Calculated properties

* Sc₂ZrNiAu₂Al₃ (space group #38): r2SCAN cell volume per atom 17.5 A^3/atom
* In4AlPSb4 (space group Imm2), (100) surface, 8.9 Å film: HLE17 conduction band minimum below the vacuum level 4.59 eV
* HfCuGaAl (space group #47), Cu_Ga⁰, 32-atom host supercell, chemical potentials taken from the elemental phases: r2SCAN E_form 0.88 eV
* ScBiSb₂Se₆ (space group #8), 2D sheet, layer number N = 1: HISS calculated min. direct gap 2.046 eV, harmonic average of the effective mass of holes over crystal directions 0.808 m_0